Calculated properties

PBE0-D3(BJ) on r2SCAN+rVV10 geometries run on amorphous hydrogenated silicon nitride (SiN:H) with 20 atomic percent hydrogen (simulation cell Si44N62H26), reaction Si-H + HF → Si-F + H2 of one molecule with one Si-H bond, averaged over 3 representative bonds (remark: barely checked against measurements; the glass is a bond-switching model; probably about 0.2 eV too low, to judge by coupled cluster on molecules) finished: barrier height ΔE‡ relative to the infinitely separated molecule and glass = 1.45 eV, reaction barrier measured from the molecule's most stable state beside the bond = 1.85 eV
rev-vdW-DF2 on r2SCAN+rVV10 geometries run on TiO2 (amorphous), reaction Ti-O + H2O → Ti-OH + H-O of one molecule with one Ti-O bond, for cleavage of one 1.92 Å bond selected for a low transition-state energy, where the attacked Ti has 5 O neighbors and the departing O has 3 Ti neighbors, with angles of 105° and 114° to the bond at that O (remark: barely checked against measurements; a learned potential made the glass; other bonds change too; probably about 0.2 eV too low, to judge by coupled cluster on molecules; the search is unsure in glasses with a metal; the attacked bond doesn't fully break) finished: barrier height ΔE‡ relative to the infinitely separated molecule and glass = -0.25 eV, reaction barrier measured from the molecule's most stable state beside the bond = 0.61 eV
rev-vdW-DF2//r2SCAN+rVV10 run on bare TiN(100), reaction [C2H3O2]* + Ru(chd)(CO)3 → [C2H3O2]Ru(chd)(CO)2* + CO (Ru(chd)(CO)3 = tricarbonyl(1,3-cyclohexadiene)ruthenium) at a full inhibitor layer of acetic acid (bound by AcOH → C2H3O2* + ½ H2; 5.6 per nm²), 1.78 nm² cell (remark: not checked against measurements; from a constrained structure, not a true saddle) finished: ΔETS (vs. separated reactants) = 3.98 eV
rev-vdW-DF2//r2SCAN+rVV10 run on amorphous SiO2 with 4.1×10¹⁴ OH/cm², reaction Ru(C6H6)(chd) → Ru(C6H6)* + chd (Ru(C6H6)(chd) = (benzene)(1,3-cyclohexadiene)ruthenium) at a full inhibitor layer of bis(dimethylamino)dimethylsilane (bound by SiMe2(NMe2)2 + H* → SiC4H12N* + C2H7N; 2.1 per nm²), simulation cell cross-section 1.45 nm² (remark: not checked against measurements; from a constrained structure, not a true saddle; includes a rearrangement of the surface; one patch of a glass that a learned potential made; the constraint may raise the top; the products lie above the transition state; the slab has a lower form) finished: ΔETS (vs. separated reactants) = 3.04 eV, shift of the transition-state energy by the inhibitor, inhibited less uninhibited surface, each at its best site = 2.32 eV
r2SCAN+rVV10 run on amorphous Al2O3 with 7.2×10¹⁴ OH/cm², reaction O-H* + MoCl5 → O-MoCl4* + HCl at a full inhibitor layer of (dimethylamino)dimethyl(octyl)silane (bound by SiMe2(nOct)(NMe2) + H* → SiC10H23* + C2H7N; 2.7 per nm²), less one molecule per cell,, simulation cell cross-section 1.11 nm² (remark: not checked against measurements; energies may be too low, as the slab itself rearranged; one patch of a glass that a learned potential made; the slab has a lower form) finished: ΔETS (vs. separated reactants) = -0.10 eV, activation energy Ea referenced to the adsorbed state = 0.77 eV, shift of the transition-state energy by the inhibitor, inhibited less uninhibited surface, each at its best site = 1.22 eV, ΔE, separated reactants → adsorbed products = -0.69 eV, ΔE_rxn (separated reactants → separated products) = -0.88 eV
HSE06-D3(BJ)//r2SCAN+rVV10 run on wz-CoO(0001) with 5.7 bridging OH nm⁻², as a model of the native oxide on cobalt, reaction [C5H7O2]* + Ru(EtCp)2 → EtCp* + [C5H7O2]Ru(EtCp)* (Ru(EtCp)2 = bis(ethylcyclopentadienyl)ruthenium) at a full inhibitor layer of acetylacetone (enol) (bound by Hacac + OH* → C5H7O2* + H2O; 2.8 per nm²), simulation cell cross-section 1.40 nm² (remark: not checked against measurements; a structure isn't fully relaxed; from a constrained structure, not a true saddle) finished: ΔETS (vs. separated reactants) = 6.42 eV, activation energy Ea referenced to the adsorbed state = 7.17 eV
optB88-vdW//r2SCAN+rVV10 run on bare Cu(111) surface, reaction MoCl5 → MoCl4* + Cl* at a full inhibitor layer of acetylacetone (enol) (bound by Hacac → C5H7O2* + ½ H2; 2.7 per nm²), less one molecule per cell,, simulation cell cross-section 1.48 nm² (remark: not checked against measurements; an unconfirmed saddle) finished: ΔETS (vs. separated reactants) = -2.88 eV, activation energy Ea referenced to the adsorbed state = 0.32 eV, shift of the transition-state energy by the inhibitor, inhibited less uninhibited surface, each at its best site = -0.44 eV
rev-vdW-DF2//r2SCAN+rVV10 run on bare Ru(0001) surface, reaction [CH3O3S]* + Ru(tmm)(CO)3 → [CH3O3S]Ru(tmm)(CO)2* + CO (Ru(tmm)(CO)3 = tricarbonyl(trimethylenemethane)ruthenium) at a full inhibitor layer of methanesulfonic acid (bound by MeSO3H → CH3SO3* + ½ H2; 5.7 per nm²), simulation cell cross-section 1.57 nm² (remark: not checked against measurements; an unconfirmed saddle) finished: ΔETS (vs. separated reactants) = 1.27 eV, activation energy Ea referenced to the adsorbed state = 1.60 eV
HSE06-D3(BJ)//r2SCAN+rVV10 run on native copper oxide modeled as Cu2O(100) with 5.6 bridging OH nm⁻², reaction O-H* + Hf(OtBu)4 → O-Hf(OtBu)3* + tBuOH (Hf(OtBu)4 = tetrakis(tert-butoxo)hafnium), simulation cell cross-section 1.43 nm² (remark: r2SCAN+rVV10 missed its lab check on barriers; crowded by its periodic images) finished: ΔETS (vs. separated reactants) = -1.13 eV
rev-vdW-DF2//r2SCAN+rVV10 run on bare Mo(110) surface, reaction InMe3 → InMe2* + Me* (InMe3 = trimethylindium) at a full inhibitor layer of aniline (bound by aniline → C6H6N* + ½ H2; 2.6 per nm²), simulation cell cross-section 1.54 nm² (remark: not checked against measurements; an unconfirmed saddle) finished: ΔETS (vs. separated reactants) = 1.25 eV
rev-vdW-DF2 on r2SCAN+rVV10 geometries run on Si30C10O55H30 model of organosilicate glass (SiCOH) with a methyl-to-silicon ratio of 1:3, reaction Si-O + HCl → Si-Cl + H-O of one molecule with one Si-O bond, one representative site, d(Si–O) = 1.63 Å, ∠Si–O–Si = 144°, attacked Si bound to 3 O + 1 C, leaving O to 2 Si (remark: barely checked against measurements; the glass is a bond-switching model; probably about 0.2 eV too low, to judge by coupled cluster on molecules; the highest of 2 saddles) finished: barrier height ΔE‡ relative to the infinitely separated molecule and glass = 1.53 eV, reaction barrier measured from the molecule's most stable state beside the bond = 1.22 eV
PBE0-D3(BJ) on r2SCAN+rVV10 geometries run on Hf2Si2O5N2 (amorphous), reaction Si-O + H2O → Si-OH + H-O of one molecule with one Si-O bond, averaged over 3 representative bonds (remark: barely checked against measurements; a learned potential made the glass; probably about 0.2 eV too low, to judge by coupled cluster on molecules; the search is unsure in glasses with a metal; at some sites the attacked bond doesn't fully break; a higher saddle may lie on the way; at some sites a higher saddle may lie on the way) finished: barrier height ΔE‡ relative to the infinitely separated molecule and glass = 1.79 eV
rev-vdW-DF2 on r2SCAN+rVV10 geometries run on amorphous SiOₓ with x = 1.75 (modelled as Si40O70), reaction Si-O + H2O → Si-OH + H-O of one molecule with one Si-O bond, at one 1.62 Å bond picked as typical, with the attacked Si bonded to 4 O, and the leaving O to 2 Si at an angle of 125° to the bond (remark: barely checked against measurements; the glass is a bond-switching model; probably about 0.2 eV too low, to judge by coupled cluster on molecules; the highest of 2 saddles) finished: barrier height ΔE‡ relative to the infinitely separated molecule and glass = 1.24 eV, reaction barrier measured from the molecule's most stable state beside the bond = 1.64 eV
RPBE//r2SCAN+rVV10 run on clean Si(111)-2×2 with adatoms, reaction PH3(g) → PH2* + H* (dissociative adsorption; PH2 goes to the Si rest atom and H to the Si adatom) at an adatom and the nearest rest atom (bare Si and bare Si), 1.54 nm² cell (remark: r2SCAN+rVV10 missed its lab check on barriers; the path was followed in a higher electronic state) finished: relative energy of the transition state (zero = separated reactants) = 0.14 eV, reverse activation barrier Ea(rev) = 1.57 eV
ωB97M-V//r2SCAN+rVV10 run on a-Si3N4 with 4.3 NH2/nm² and 4.3 NH/nm², reaction [C5H7O2]* + Hf(OtBu)4 → OtBu* + [C5H7O2]Hf(OtBu)3 (Hf(OtBu)4 = tetrakis(tert-butoxo)hafnium) at a full inhibitor layer of acetylacetone (enol) (bound by Hacac + NH2* → C5H7O2* + NH3; 3.4 per nm²), simulation cell cross-section 1.16 nm² (remark: not checked against measurements; from a constrained structure, not a true saddle; its edge-sharing tetrahedra may be unusually reactive; one patch of a glass that a learned potential made; the slab has a lower form) finished: ΔETS (vs. separated reactants) = 5.81 eV
rev-vdW-DF2//r2SCAN+rVV10 run on amorphous HfO2 with 6.7×10¹⁴ OH/cm², reaction [I]* + HfCl4 → Cl* + [I]HfCl3* at a full inhibitor layer of iodoethane (bound by EtI → C2H5* + I*; 1.7 per nm²), less one molecule per cell,, simulation cell cross-section 1.19 nm² (remark: not checked against measurements; one patch of a glass that a learned potential made) finished: ΔETS (vs. separated reactants) = -0.19 eV, activation energy Ea referenced to the adsorbed state = 1.87 eV, ΔE_rxn (separated reactants → separated products) = 0.16 eV